We ran hybrid DFT (HSE06) on the zirconium-carbon pair (Zr_Al–C_N) in wurtzite aluminum nitride [P6_3mc] (charge -1, spin 1/2, about Cs symmetry, nucleus: N with 3 Al at 1.84 to 1.88 Å and 1 Zr at 2.09 Å, 2.09 Å from the atom with the most spin, mean of 2 alike) and found that its ¹⁴N NQCC is -1.00 MHz, its EFG asymmetry parameter η is 0.62, its spin-up minus spin-down electron count in the atom's Voronoi cell is 0.045 electrons and its PAW-sphere p spin population of the atom is 0.007 electrons. We ran r²SCAN on HSE06 geometries on the tin-manganese pair (Sn_Ga–Mn_Ga) in hexagonal gallium(III) nitride (charge +1, spin 2, about C1 symmetry, nucleus: N with 2 Ga at 1.94 to 1.95 Å, 1 Sn at 2.02 Å and 1 Mn at 2.06 Å, 2.06 Å from the atom with the most spin) and found that its ¹⁴N NQCC is -1.52 MHz and its spin-up minus spin-down electron count in the atom's Voronoi cell is 0.092 electrons.